Calculated properties

We ran DD-PBE0 on HSE06 geometries on B on C's site in 3C-SiC [F-43m] (3C polytype, charge +1, spin 1, about C3v symmetry, nucleus: Si with 3 C at 1.89 Å and 1 B at 1.93 Å, 1.93 Å from the atom with the most spin) (remark: the ground state is unsure) and found that its integrated spin magnetization in the atom's Voronoi volume is 0.003 electrons.

When Mn incorporated on the Si sublattice (Mn_Si) in beta-silicon nitride [P6_3/m, no. 176] (charge 0, spin 3/2, about Cs symmetry, nucleus: Si with 4 N at 1.72 to 1.74 Å, 3.07 Å from the atom with the most spin) is calculated with r²SCAN on HSE06 geometries, the integrated spin magnetization in the atom's Voronoi volume is 0.011 electrons.

When the Pt–C complex (Pt_Si–C_i) in diamond cubic silicon [Fd-3m, no. 227] (charge +1, spin 1/2, about Cs symmetry, nucleus: Si with 4 Si at 2.32 to 2.36 Å, 3.29 Å from the atom with the most spin, mean of 2 alike) is calculated with r²SCAN on HSE06 geometries, the integrated spin magnetization in the atom's Voronoi volume is 0.045 electrons.

When Au incorporated on the Hf sublattice (Au_Hf) in monoclinic hafnium oxide (charge +2, spin 1/2, about C1 symmetry, nucleus: Hf with 7 O at 2.02 to 2.24 Å, 2.15 Å from the atom with the most spin) is calculated with r²SCAN on HSE06 geometries, the integrated spin magnetization in the atom's Voronoi volume is -0.011 electrons.

We ran PBEsol on HSE06 geometries on the Fe interstitial (Fe_i) in α-quartz silica (charge +2, spin 2, about C1 symmetry, nucleus: Si with 4 O at 1.60 to 1.68 Å, 3.6 Å from the atom with the most spin) and found that its integrated spin magnetization in the atom's Voronoi volume is 0.003 electrons.